DD-RSH-CAM predicts that an oxygen vacancy defect ($\mathrm{Vac_{O}}$) in Al$_{2}$Ca$_{2}$O$_{5}$ [No. 69] (frac. coords [0.25, 0.25, 0.25], Wyckoff symbol 8f) (remark: further charges may be stable) has a charge-state transition level (+/2+) referenced to the VBM of 4.30 eV, a charge-state transition level (+/2+) under the CBM of 2.66 eV, a charge-state transition level (0/+) referenced to the VBM of 5.08 eV and a charge-state transition level (0/+) under the CBM of 1.88 eV.
r2SCAN+rVV10 with HSE06 band edges predicts that interstitial tellurium ($\mathrm{Te_{i}}$) in B8 MgTe (in the growth regime where the defect forms most readily) has a ΔE$_{f}$(q = +2) with the Fermi energy at the VBM of 2.48 eV, a ΔE$_{f}$(q = +1) with the Fermi energy at the VBM of 2.86 eV, a ΔE$_{f}$(q = 0) with the Fermi energy at the VBM of 2.76 eV and a ΔE$_{f}$(q = -1) with the Fermi energy at the VBM of 5.04 eV.
HSE06 gives potassium at the barium position ($\mathrm{K_{Ba}}$) in Ba$_{3}$O$_{6}$PtZn [No. 167] (remark: further charges may be stable) a charge-state transition level (-/0) referenced to the VBM of 0.41 eV and a charge-state transition level (-/0) under the CBM of 3.90 eV.
r2SCAN gives oxygen diffusing interstitially in zinc-blende BN (net charge 0) (remark: this method missed its lab check) a 3D migration barrier of 2.12 eV.
r2SCAN predicts that a carbon–sodium defect pair ($\mathrm{C_{O}}$–$\mathrm{Na_{i}}$) in quartz (O$_{2}$Si) [No. 154] (remark: C_O–Na_i(+1) is lower with its parts further apart) has an E$_{bind}$ (isolated defects minus complex) for ($\mathrm{C_{O}}$-$\mathrm{Na_{i}}$)$^{+}$ formed from $\mathrm{C_{O}}^{0}$ + $\mathrm{Na_{i}}^{+}$ of -0.07 eV.
r2SCAN predicts that Al$_{5}$Co$_{6}$Fe (001) [No. 65] (terminated by half a plane of Al, with 3 Co beneath) has a specific surface energy of 2.9 J m⁻².
r2SCAN predicts that a random alloy of Mn0.5In0.5Pd3 [I4/mmm] has a ⟨d$_{NN}$(Mn–Pd)⟩ of 2.78 angstrom and a ⟨d$_{NN}$(In–Pd)⟩ of 2.81 angstrom.
r2SCAN+U+rVV10 predicts that H$_{2}$NiO$_{2}$ (01-13) [No. 164] (terminated by 0.5 H (out of NiH$_{2}$), with half a plane of O, Ni$_{0.5}$H$_{0.5}$ (out of NiH$_{2}$), half a plane of O, half a plane of O, Ni$_{0.5}$H$_{1.5}$ (out of NiH$_{2}$), half a plane of O, O, NiH$_{1.5}$ (out of NiH$_{2}$) and O beneath) has a specific surface energy of 0.6 J m⁻².
HSE06 gives As$_{4}$SiSnZn$_{2}$ (001) [No. 82] (terminated by half a plane of As, with ZnSi beneath, from the bulk band edges) an electron affinity (EA) of 4.2 eV.
r2SCAN predicts that a carbon–indium defect pair ($\mathrm{C_{Ga}}$–$\mathrm{In_{Ga}}$) in wurtzite GaN has a lowest energy found relative to the nearest-neighbour configuration for defects 4.5 Å apart in charge state +1 of 0.22 eV.
HSE06 gives the (0001) surface of YbAgO2 [R-3m] (ending in half a plane of Ag over O, from the bulk band edges) an ionization energy of 4.8 eV.
r2SCAN predicts that IrLaNSi (100) [No. 129] (IrLaNSi-terminated, with IrLaNSi beneath) has an isotropic part of the surface stress tensor (positive for tension) of 0.5 N/m.